Computed values

r2SCAN predicts that an In-for-C substitution in beta-SiC (q = +1, 2 unpaired spins) (remark: rough, as its electronic state depends on the k-points) has a distance from In to Si (the nearest Si) of 2.27 Å, a stretching force constant between In and Si (the nearest Si) of 16.9 eV/Å², a distance from In to Si (the 2nd to 4th nearest Si) of 2.33 Å and a stretching force constant between In and Si (the 2nd to 4th nearest Si) of 11.4 eV/Å².